HSE06 hybrid DFT run on BaAl2Se2S2 (space group Cccm) finished: magnetic moment = 0.00 μB per atom
r2SCAN meta-GGA run on Hf2MoRe3 (space group Ama2, no. 40) finished: magnetic moment = 0.00 μB per atom
r2SCAN meta-GGA run on CaBe4CN2 (space group R-3m, no. 166) finished: magnetic moment = 0.00 μB per atom
r2SCAN+U run on Cs2Co2O5 (space group P2_1, no. 4) finished: magnetic moment = 0.00 μB per atom
r2SCAN meta-GGA run on KTlSe2 (space group R-3m, no. 166) finished: magnetic moment = 0.00 μB per atom
r2SCAN meta-GGA run on Te3O7 (space group C2) finished: magnetic moment = 0.00 μB per atom
r2SCAN+rVV10 run on Sc7AlC6 (space group R3, no. 146) finished: magnetic moment = 0.00 μB per atom
r2SCAN meta-GGA run on Tl2PdCl4 (space group P4/mmm) finished: magnetic moment = 0.00 μB per atom
GGA-PBE run on BaRu2Sb2 (space group P4/nmm, no. 129) finished: magnetic moment = 0.00 μB per atom
r2SCAN meta-GGA run on MnScO3 (space group Cc, no. 9) (remark: the magnetic order is undecided) finished: magnetic moment = 0.80 μB per atom
r2SCAN meta-GGA run on V5OsBeSi (space group Pmm2) finished: magnetic moment = 0.06 μB per atom
GGA-PBE run on cesium hexafluorotitanate (space group P-3m1, no. 164) finished: magnetic moment = 0.00 μB per atom
r2SCAN meta-GGA run on RuPd2Be3 (space group P4/mmm, no. 123) finished: magnetic moment = 0.00 μB per atom
r2SCAN meta-GGA run on BeH2B2O5 (space group C2, no. 5) finished: magnetic moment = 0.00 μB per atom
r2SCAN meta-GGA run on Ni2Si (space group Cmc21) finished: magnetic moment = 0.00 μB per atom
r2SCAN meta-GGA run on YNi (space group Cmcm) finished: magnetic moment = 0.00 μB per atom